| crystal | space group | theory | remark | enthalpy of mixing ΔH_mix from the Ibam end members ZnSiO3 and MgSiO3 [meV atom⁻¹] |
|---|---|---|---|---|
| monoclinic MgZn3Si4O12 | C2 | PBE+D3(BJ) | doubtful: it includes the strain energy of another functional's geometry | -3.191 |